Computed values

BaPd2Sn in Pnma by r2SCAN+rVV10 → crystal density 8.13 g/cm^3, formation energy ΔE_cp relative to the most competing phases 16 meV per atom, cohesion energy 4.35 eV per atom, DOS at E_F 0.47 per eV per atom
HgBeSi2Sb4 in I-4 by r²SCAN → crystal density 5.73 g/cm^3, formation energy ΔE_cp relative to the most competing phases 96 meV per atom, cohesion energy 2.88 eV per atom
LiMg2Ag2 in Cmcm by r²SCAN → crystal density 5.06 g/cm^3, formation energy ΔE_cp relative to the most competing phases 12 meV per atom, cohesion energy 2.33 eV per atom, DOS at E_F 0.29 per eV per atom
TiTe in Pnma by r²SCAN → crystal density 6.48 g/cm^3, formation energy ΔE_cp relative to the most competing phases 42 meV per atom, cohesion energy 4.26 eV per atom, DOS at E_F 0.54 per eV per atom
TaTi2C3 in P-3m1 by r²SCAN → crystal density 8.25 g/cm^3, formation energy ΔE_cp relative to the most competing phases 20 meV per atom, cohesion energy 7.62 eV per atom, DOS at E_F 0.23 per eV per atom
HfReSi in P-62m by r²SCAN → crystal density 13.89 g/cm^3, formation energy ΔE_cp relative to the most competing phases -226 meV per atom, cohesion energy 7.03 eV per atom, DOS at E_F 0.22 per eV per atom
CaB2C6 in Cmmm by r²SCAN → crystal density 2.15 g/cm^3, formation energy ΔE_cp relative to the most competing phases 26 meV per atom, cohesion energy 6.91 eV per atom, DOS at E_F 0.00 per eV per atom
Sn3BaO4 in P-62c by r2SCAN+rVV10 → crystal density 6.08 g/cm^3, formation energy ΔE_cp relative to the most competing phases 43 meV per atom, cohesion energy 4.88 eV per atom
GaNiBa2 in R3m by GGA-PBEsol → crystal density 4.90 g/cm^3, formation energy ΔE_cp relative to the most competing phases 23 meV per atom, DOS at E_F 1.08 per eV per atom
AlSc3N in Pm-3m by r²SCAN → crystal density 3.42 g/cm^3, formation energy ΔE_cp relative to the most competing phases -81 meV per atom, cohesion energy 5.29 eV per atom, DOS at E_F 0.48 per eV per atom
NbNaS6 in Cc by r2SCAN+rVV10 → crystal density 3.07 g/cm^3, formation energy ΔE_cp relative to the most competing phases -23 meV per atom, cohesion energy 4.08 eV per atom
Ni2Co3Y in P6/mmm by r²SCAN → crystal density 7.79 g/cm^3, formation energy ΔE_cp relative to the most competing phases 47 meV per atom, cohesion energy 4.73 eV per atom, DOS at E_F 0.85 per eV per atom
PbNd2O in P4/nmm by HSE → crystal density 8.48 g/cm^3, formation energy ΔE_cp relative to the most competing phases 14 meV per atom
InBa2O in Cmcm by rev-vdW-DF2 → crystal density 5.89 g/cm^3, formation energy ΔE_cp relative to the most competing phases 86 meV per atom, DOS at E_F 0.41 per eV per atom
mawsonite (SnFe2Cu6S8) by r²SCAN → crystal density 4.73 g/cm^3, formation energy ΔE_cp relative to the most competing phases 9 meV per atom, cohesion energy 3.95 eV per atom [measured: density 4.65 g/cm³ (mawsonite, X-ray density, X-ray diffraction)]
beta-AgVO3 in Cm by r2SCAN+rVV10 → crystal density 5.62 g/cm^3, formation energy ΔE_cp relative to the most competing phases -14 meV per atom, cohesion energy 5.21 eV per atom [measured: AgVO3 (orthorhombic): density 5200 kg/m³]
La2CuIn8 in P4/mmm by r²SCAN → crystal density 7.48 g/cm^3, formation energy ΔE_cp relative to the most competing phases 17 meV per atom, cohesion energy 3.25 eV per atom, DOS at E_F 0.41 per eV per atom
Al2Co2Ge in P-3m1 by r²SCAN → crystal density 6.15 g/cm^3, formation energy ΔE_cp relative to the most competing phases 123 meV per atom, cohesion energy 4.40 eV per atom, DOS at E_F 0.59 per eV per atom
KSeO2F in P2_1/m by r2SCAN+rVV10 → crystal density 3.19 g/cm^3, formation energy ΔE_cp relative to the most competing phases -13 meV per atom, cohesion energy 3.73 eV per atom
FeLaCaSbO6 in P2_1 by r2SCAN+U → crystal density 5.94 g/cm^3, formation energy ΔE_cp relative to the most competing phases 21 meV per atom
WTeS in P-3m1 by r2SCAN+rVV10 → crystal density 8.63 g/cm^3, formation energy ΔE_cp relative to the most competing phases 107 meV per atom, cohesion energy 5.07 eV per atom
Cd4MgSe5 in I-4 by r2SCAN+rVV10 → crystal density 5.18 g/cm^3, formation energy ΔE_cp relative to the most competing phases 5 meV per atom, cohesion energy 2.93 eV per atom
Co4ThPr in R3m by r²SCAN → crystal density 10.23 g/cm^3, formation energy ΔE_cp relative to the most competing phases 106 meV per atom, DOS at E_F 0.54 per eV per atom
SnGeO3 in R-3 by r2SCAN+rVV10 → crystal density 5.44 g/cm^3, formation energy ΔE_cp relative to the most competing phases 22 meV per atom, cohesion energy 4.94 eV per atom
W3Ta4Ti in Pmmm by r²SCAN → crystal density 16.23 g/cm^3, formation energy ΔE_cp relative to the most competing phases 22 meV per atom, cohesion energy 7.59 eV per atom, DOS at E_F 0.84 per eV per atom
Zn3Rh2Ba in P6/mmm by r²SCAN → crystal density 7.91 g/cm^3, formation energy ΔE_cp relative to the most competing phases 40 meV per atom, cohesion energy 3.28 eV per atom, DOS at E_F 0.25 per eV per atom
NiNb2O10S2 in P-1 by r2SCAN+U → crystal density 4.01 g/cm^3, formation energy ΔE_cp relative to the most competing phases 117 meV per atom
ThLa4Sb5 in I4/m by r²SCAN → crystal density 6.71 g/cm^3, formation energy ΔE_cp relative to the most competing phases 1 meV per atom, cohesion energy 4.91 eV per atom, DOS at E_F 0.27 per eV per atom
VCe3O6 in R-3 by r2SCAN+U → crystal density 6.22 g/cm^3, formation energy ΔE_cp relative to the most competing phases 60 meV per atom, DOS at E_F 1.06 per eV per atom
Si2BP in R3m by r²SCAN → crystal density 2.58 g/cm^3, formation energy ΔE_cp relative to the most competing phases 280 meV per atom, cohesion energy 4.69 eV per atom, DOS at E_F 0.02 per eV per atom
Pt6ZrTb in Fm-3m by r²SCAN → crystal density 17.66 g/cm^3, formation energy ΔE_cp relative to the most competing phases 10 meV per atom, DOS at E_F 0.41 per eV per atom
ReIn6O12 in R-3 by r²SCAN → crystal density 7.57 g/cm^3, formation energy ΔE_cp relative to the most competing phases 42 meV per atom, cohesion energy 4.71 eV per atom